YCo2Al2B [P4/mmm] by DFT-r2SCAN → Co magnetic moment 0.71 μ_B, B magnetic moment -0.03 μ_B
C8H6BrCl3O [P-1] by r2SCAN+rVV10 → linear pressure coefficient of Eg -82.9 meV/GPa, computed bandgap volume deformation potential αV 0.91 eV, computed slope of the minimum direct gap vs. ln(V/V0) 0.83 eV, inverse volume compressibility 11.0 GPa
gillespite I (BaFeO10Si4) by r2SCAN+U → principal component of the electric field gradient at the barium site -1.73 ×10²¹ V/m², EFG asymmetry (Ba) 0.00, absolute value of the nuclear quadrupole coupling constant of barium 9.90 MHz, max. NQR freq. (Ba) 4.95 MHz, principal component of the electric field gradient at the iron site 1.02 ×10²¹ V/m², EFG asymmetry (Fe) 0.00
Ag2Al4La [Cmmm] by DFT-r2SCAN → 5d-projected local density of states at the Fermi level per eV per lanthanum atom 0.85, 4f-projected local density of states at the Fermi level per eV per lanthanum atom 0.11, 4d-projected local density of states at the Fermi level per eV per silver atom 0.067, 3p-projected local density of states at the Fermi level per eV per aluminum atom 0.33
Ba2FeO4 [P21/c] by r2SCAN+U → me* 20.00 m_e
La4NPSe2 [P2/m] by r2SCAN+rVV10 → shear modulus 46.2 GPa, elastic modulus (E) 117 GPa, Poisson ratio 0.27, volumetric mass density 6.19 g/cm³, inverse volume compressibility 85.0 GPa, elastic anisotropy index Aᵁ 0.93
Sc4Te5Se [C2/m] by r2SCAN+rVV10 → reflectance (λ = 450 nm) 31 %, reflectance (λ = 550 nm) 42 %, reflectance (λ = 633 nm) 43 %, reflectance (λ = 650 nm) 42 %
Br3Ir2La6Ru [C2/m] by r2SCAN+rVV10 → reflectance (λ = 450 nm) 35 %, reflectance (λ = 550 nm) 31 %, reflectance (λ = 633 nm) 36 %, reflectance (λ = 650 nm) 36 %
Cl6Cs2HgSr [Fm-3m] by r2SCAN+rVV10 → me* 0.50 m_e
BiLaPd4 [F-43m] by DFT-r2SCAN → mean net atomic charge of La from Bader analysis 1.54 e, mean net atomic charge of Pd from Bader analysis -0.42 e, mean net atomic charge of Bi from Bader analysis 0.12 e
C2H10N2O6P2Zn2 [P21/c] by r2SCAN+rVV10 → first-neighbor distance r(N–H) 1.02 Å, first-neighbor distance r(H–C) 1.09 Å, first-neighbor distance r(H–P) 1.41 Å, first-neighbor distance r(P–O) 1.52 Å, first-neighbor distance r(Zn–O) 1.93 Å
CrLaTe3 [Pnma] by r2SCAN+rVV10 → occupied Te 5s band center relative to the valence band maximum -11.49 eV, number of electrons in occupied 5p states per Te atom 4.5, occupied Te 5p band center relative to the valence band maximum -3.14 eV